Compound, Space group, System, Method, Remark, Result
orthorhombic SrMgO2(100) surface, Pnma, -, r2SCAN meta-GGA, -, surface energy σ 1.17 J/m2
triclinic Y2Ga3Al3(BO3)8, P1, -, HSE06 hybrid DFT, -, mean atomic volume 9.3 Å^3/atom
monoclinic AgAuCl4, C2/c, -, HSE06 hybrid DFT, -, calculated smallest valence-to-conduction band separation at the same k-point 1.84 eV
monoclinic MgHg2Te3, Cc, copper interstitial (Cu(i)), r2SCAN meta-GGA, -, interstitial copper binding energy -1.45 eV; effective volume of one added copper atom 21.1 Å3; net cell magnetic moment change ΔM for one added Cu atom 0.00 μB
orthorhombic Mg7CdTa16O48, Fmmm, -, HSE06 hybrid DFT, -, calculated band gap 4.44 eV
hexagonal FeWN2(10-13) surface, P6_3/mmc, -, r2SCAN meta-GGA, -, surface energy σ 2.43 J/m2
TiBe2, P6/mmm, (11-22) surface, r2SCAN+rVV10, -, surface energy σ 2.56 J/m2
tetragonal Ga4SnSb2Te, I-42m, -, HSE06 hybrid DFT, -, calculated band gap 0.68 eV
FeZr32Te31, Cm, -, r2SCAN meta-GGA, -, formation energy from the elements -0.95 eV atom⁻¹
rhombohedral Ba5La3Te8(01-12) surface, R-3m, -, r2SCAN meta-GGA, "on the BaLaTe2 side of (01−12), next to La", r2SCAN activation energy for dissociation of adsorbed H2 0.90 eV; H2 dissociation barrier starting from the gas-phase molecule at the r2SCAN level 0.776 eV; final-state energy for H2 dissociation onto adjacent sites (r2SCAN) 0.20 eV; r2SCAN transition-state energy for H2 dissociation 0.78 eV
NbRhSi, Pnma, (012) surface, r2SCAN+rVV10, -, workfunction 4.41 eV
tetragonal ScPtAl5, P4/mmm, -, r2SCAN meta-GGA, -, formation energy from the elements -0.67 eV atom⁻¹
orthorhombic YCoAl2(010) surface, Cmcm, spin-paired calculation, r2SCAN meta-GGA, -, surface energy σ 1.27 J/m2
tetragonal NiCu2Zn5, P4/mmm, -, r2SCAN+rVV10, -, mean atomic volume 12.3 Å^3/atom
monoclinic XeTe2O2F10, P2_1/c, phosphorus-for-tellurium substitution (PTe), the study of a defect in HSE06 (with r2SCAN+rVV10's lattice and size correction), -, "HSE06 donor ionization energy 4.19 eV; HSE06 defect acceptor level above the VBM 2.10 eV; deepest defect energy level above the VBM or below the CBM, whichever is closer (DFT-HSE06) 2.10 eV"
hexagonal YFe3, P6_3/mmc, -, r2SCAN meta-GGA, -, mean atomic volume 15.8 Å^3/atom
rhombohedral Li3Ga7, R-3m, -, r2SCAN+rVV10, -, bulk modulus B 52 GPa
orthorhombic PuMnAl2, Cmcm, -, r2SCAN meta-GGA, -, volumetric mass density 8.18 g cm⁻³; decomposition energy (negative if stable) 30 meV per atom; atomization energy per atom 3.80 eV atom⁻¹; N(EF) 0.31 per eV per atom
LaCo2Ga5, Immm, -, r2SCAN meta-GGA, -, volumetric mass density 7.48 g cm⁻³; decomposition energy (negative if stable) 25 meV per atom; atomization energy per atom 3.86 eV atom⁻¹; N(EF) 0.49 per eV per atom
orthorhombic TcCd11As24, C222, -, r2SCAN+rVV10, the magnetic order is undecided, maximum local magnetic moment 2.08 μB; spontaneous magnetization 0.04 T; energy gain of the FM state over the most stable alternative spin configuration 0.0 meV per magnetic atom
triclinic FeAl8Si7O28(1-11) surface, P1, -, r2SCAN meta-GGA, -, surface energy σ 1.07 J/m2
triclinic La8Si5ON14, P-1, -, HSE06 hybrid DFT, -, calculated band gap 3.40 eV
monoclinic LaSb3S6, P2_1/m, -, HSE06 hybrid DFT, -, calculated band gap 1.69 eV
cubic Ta3Al2N, P4_132, -, DFT (PBEsol), -, bulk modulus B 226 GPa
TiSn7O16, Immm, -, HSE06 hybrid DFT, -, calculated band gap 3.48 eV
cubic La3Ga5O12, Ia-3d, hydrogen interstitial (H(i)), "the study of a defect (r2SCAN, against HSE06's band edges)", -, ΔHf of the defect at EF = E_VBM + Eg/2 in its most favorable growth limit 0.29 eV
Cd2InBi5, Cm, (110) surface, r2SCAN+rVV10, perhaps lowered by a distortion, surface energy σ 0.43 J/m2
TbCoO3, Pnma, -, HSE06 hybrid DFT, 4f levels left out, calculated band gap 3.12 eV
cubic ZrNi4Pd(110) surface, F-43m, -, r2SCAN meta-GGA, -, workfunction 4.15 eV
alumotantite (AlTaO4), -, -, r2SCAN meta-GGA, -, formation energy from the elements -3.21 eV atom⁻¹
tetragonal Cu3InTe4(102) surface, P-4m2, -, RPBE, relaxed again to a volume 9% larger than its try's, energy of hydrogen adsorption with the revised Perdew–Burke–Ernzerhof (RPBE) functional -0.19 eV
DyIr6B4, P6/mmm, -, r2SCAN meta-GGA, -, volumetric mass density 14.64 g cm⁻³; decomposition energy (negative if stable) 33 meV per atom; N(EF) 0.23 per eV per atom